At the r²SCAN level, the (11-20) surface of HfZrCS (R3m) (10.1 Å film) shows a γ_surf of 2.43 J/m².
According to GGA-PBEsol, Mg2MnNi3(10-10) surface (P63/mmc) (film 8.4 angstroms in thickness) has a work function Φ of 3.97 eV.
At the PET-OMat-S (machine-learned potential) level, a neutral Pt-on-Cr antisite in CrPt3 (I4/mmm) (in the chromium-rich limit, using a cell of 32 atoms) shows an E_f of 0.97 eV.
Experiment gives SnO (P4/nmm) an ionisation energy of 4.65 eV (film, p-type, measured in air, photoelectron spectroscopy in air). At the r²SCAN+D3(BJ) level, a freestanding sheet of α-SnO (P4/nmm) (1L) shows an IP of 5.79 eV.
According to r²SCAN, Al substituting for Sn (site 2 of 2) in SnF3 (Fm-3m) (1 in 8) (remark: doubtful) has a net spin magnetisation per cell of 0.112 μ_B and a maximum spin magnetic moment on a single atom of 0.046 μ_B.
At the r²SCAN level, Pd3Pt3CoAl2 (Cm) (remark: doubtful: the cells may be in different spin or electronic states, so their differences needn't come from the stated change) shows a Pd6CoAl2–Pt6CoAl2 mixing energy (Fmmm endmembers as reference) of -9.111 meV/atom.
At the PET-OMAD-S (machine-learned potential) level, Zr2Nb2Ru (R3m) shows a bulk modulus B of 145 GPa.
At the optB86b-vdW level, ZrGe(110) surface (Pnma) (film 6.8 angstroms in thickness) shows a work function Φ of 3.82 eV.
According to SOGGA11, Mn substituting for Co (site 2 of 2) in Co4Pt5Ni (P4/mmm) (25% Mn substitution) has an electronic density of states near the Fermi level (within about 0.4 eV) of 1.272 states/eV per atom, a spin polarization near the Fermi level of -44.19 %, a net spin magnetisation per cell of 11.97 μ_B and a maximum spin magnetic moment on a single atom of 3.632 μ_B.
At the r²SCAN level, a neutral Zr-site vacancy in ZrTi2N3 (I4/mmm) (calculated in a cell of 30 atoms) shows a mean outward relaxation of the nearest neighbours around the defect of 0.082 Å and a maximum atomic displacement in the host lattice of 0.143 Å.
According to HISS, the (11-20) surface of Ti2AlC (R3m) (9.1 Å film) (remark: doubtful: it includes the strain energy of another functional's geometry) has a γ_surf of 2.70 J/m².
At the GGA-PBEsol level, Mg5Pt20Zn14Sn (I4/m) (remark: doubtful) shows an electronic density of states near the Fermi level (within about 0.4 eV) of 0.236 states/eV per atom.
At the r²SCAN+SOC level, triclinic TlSbS2 (remark: doubtful: it includes the strain energy of another functional's geometry) shows a formation energy per atom of -0.39 eV per atom.
According to TPSS, Zn3S2Se(11-20) surface (P3m1) (film 3.9 angstroms in thickness) (remark: doubtful: it includes the strain energy of another functional's geometry) has a γ_surf of 0.27 J/m².
According to r²SCAN, MgHf2C(11-20) surface (R-3m) (film 9.8 angstroms in thickness) has a work function Φ of 3.36 eV.
According to optB88-vdW, a neutral S-site vacancy (site 6 of 7) in In2Sn3S7 (P21/m) (48-atom cell, chemical potentials of the pure elements) (remark: doubtful: it includes the strain energy of another functional's geometry) has an E_f of 1.77 eV.
According to GGA-PBEsol, Zr2Nb2CN3(11-20) surface (R3m) (film 6.4 angstroms in thickness) has a γ_surf of 2.88 J/m².
According to GGA-PBEsol, Co2Ni5Pd (Pm) has a magnetic moment per atom of 0.86 μ_B/atom.
At the HISS level, In2BSb3 (I-4m2) shows an electronic density of states near the Fermi level (within about 0.4 eV) of 0.038 states/eV per atom.
According to rVV10, N substituting for S (site 6 of 6) in NbSnS3Se (P3m1) (1 out of 18) has a substitution energy E_sub of 0.99 eV.
At the HSE level, In substituting for Ag in MoPd9Ag2 (P4/mmm) (1 out of 4) shows an electronic density of states near the Fermi level (within about 0.4 eV) of 0.536 states/eV per atom.
According to GGA-PBEsol, a neutral Mg-site vacancy in ordered Ba2.5Sr2.5Mg (C2/m) (36-atom cell, chemical potentials of the pure elements) has an E_f of 0.64 eV.
According to MACE-MPA-0 (machine-learned potential), ordered Mg0.5Cd0.5Se (Cm) has a mean atomic volume of 28.6 Å3/atom.
According to GGA-PBEsol, Tl substituting for Cd in a sheet of CdBr2 (1 out of 12) has an IP of 6.00 eV.
According to rev-vdW-DF2, Mg7YZn5 (Cm) has an electronic density of states near the Fermi level (within about 0.4 eV) of 0.312 states/eV per atom.
According to HSE, a neutral Ga-site vacancy in HfV2Ga4 (I4/mmm) (calculated in a cell of 28 atoms) has an electronic density of states near the Fermi level (within about 0.4 eV) of 0.381 states/eV per atom.
According to rev-vdW-DF2, Ga8Te5Se3 (Pm) (remark: doubtful: the gap is so narrow that the bands may be inverted) has a hole effective mass (harmonic mean over directions) of 0.137 m_0.
At the MACE-MPA-0 (machine-learned potential) level, BaNbRhAs2(100) surface (I-4m2) (film 6.1 angstroms in thickness) shows a γ_surf of 1.07 J/m².
At the HSE level, Ag3Te2(001) surface (P-421m) (film 10.2 angstroms in thickness) shows a work function Φ of 5.37 eV.
According to HSE, a neutral As vacancy (site 3 of 3) in Ca2Cu3NiAs4 (P-4m2) (30-atom cell) has an electronic density of states near the Fermi level (within about 0.4 eV) of 0.323 states/eV per atom.
At the r²SCAN level, Fe substituting for Rh in Ru5Rh2Al7 (P2/m) (1 in 4) shows a substitution energy E_sub of 1.54 eV.
According to r²SCAN+rVV10, Fe substituting for Co (site 2 of 3) in Ti2Co3Sn2 (R3m) (1 out of 12) (remark: doubtful: the run may have ended in a false, metastable or unconverged electronic or spin state) has an electronic density of states near the Fermi level (within about 0.4 eV) of 0.490 states/eV per atom, a spin polarization near the Fermi level of 32.99 %, a net spin magnetisation per cell of 3.145 μ_B and a maximum spin magnetic moment on a single atom of 1.518 μ_B.